First-principles data

InGa3SeS3 (P3m1), -0.8% biaxial strain in the (0001) plane; optB88-vdW; E_strain 0.968 meV atom⁻¹; average in-plane stress (σ_xx + σ_yy)/2 (tensile > 0) -0.833 GPa
Ti3Pt3GeSi2 (P-6), +2.25% shear strain between [1-100] and [0001]; MACE-MPA-0+D3(BJ) (machine-learned potential); E_strain 2.602 meV atom⁻¹; shear component of the stress tensor 2.527 GPa
GeSi4C5 (Cm), +3% uniaxial strain along [010]; PET-OMAD-S (machine-learned potential); E_strain 11.55 meV atom⁻¹; axial stress under uniaxial loading (tensile positive) 11.56 GPa
yttrium lutetium oxide YLuO3 (P-3m1), +1% biaxial strain in the (0001) plane; GGA-PBEsol; E_strain 2.271 meV atom⁻¹; average in-plane stress (σ_xx + σ_yy)/2 (tensile > 0) 2.983 GPa
thallium indium sulfide TlInS3 (R3m), -1% biaxial strain in the (0001) plane; MACE-MPA-0+D3(BJ) (machine-learned potential); E_strain 1.691 meV atom⁻¹; average in-plane stress (σ_xx + σ_yy)/2 (tensile > 0) -1.243 GPa
ThPt2Si2 (I4/mmm), -3.6% biaxial strain in the (100) plane, other dimensions held; PET-MAD-S 1.6 (machine-learned potential); E_strain 60.31 meV atom⁻¹; average in-plane stress (σ_xx + σ_yy)/2 (tensile > 0) -16.87 GPa
intermetallic Ru11Mo (Pmm2), +3% uniaxial strain along [100]; GFN1-xTB (tight binding); E_strain 11.30 meV atom⁻¹; axial stress under uniaxial loading (tensile positive) 7.749 GPa
indium gallium nitride In5GaN6 (P3m1), -3% uniaxial strain along [11-20], other dimensions held; GGA-PBEsol; E_strain 9.703 meV atom⁻¹; axial stress under uniaxial loading (tensile positive) -6.930 GPa